SrCaS4 (P4/nbm) was studied in DFT-r2SCAN, where its elastic stiffness constant C44 equals 30.22 GPa, its Poisson's ratio (Hill) equals 0.245, its vL (polycrystal) equals 5.716 km/s, its isotropic aggregate VS equals 3.321 km/s and its Debye temperature (elastic) equals 388.7 K. Within AM05, Sr2Zn4In3Ge (C222, orthorhombic) is found to have a density of states N(E) averaged over approximately EF ± 0.4 eV of 0.362 states/eV per atom. Within r²SCAN+D3(BJ), a neutral Se vacancy defect in MoCu3Se4 (P-43m, cubic) (supercell of 32 atoms) (remark: doubtful: the average over energy may be far from the value at the Fermi level itself, and can even change the other way) is found to have a density of states N(E) averaged over approximately EF ± 0.4 eV of 0.555 states/eV per atom. The (11-20) surface plane of FrKCl2 (R-3m, rhombohedral) (film thickness 11.7 Å) was studied in DFT-PBEsol, where its ionisation energy equals 5.53 eV. Within DFT-PBEsol, FeBi2HfO6 (P21/c) is found to have a Debye temperature (elastic) of 331.5 K. Within DFT (LDA), a neutral P-on-Ga antisite defect in InGaAlP3 (P21, monoclinic) (24-atom host supercell, chemical potentials taken from the elemental phases) (remark: doubtful: it includes the strain energy of another functional's geometry) is found to have an energy of formation of 2.45 eV. Sb incorporated on the Se sublattice in ordered PtS1.6Se0.4 (P-3m1, trigonal) (substitution level 1/6) was studied in DFT-r2SCAN (remark: doubtful: it includes the strain energy of another functional's geometry), where its substitution energy equals 1.12 eV. Within r²SCAN-L, Pt12HfIn7 (P3m1, trigonal) (intermediate pair configuration) is found to have a density of states N(E) averaged over approximately EF ± 0.4 eV of 0.251 states/eV per atom.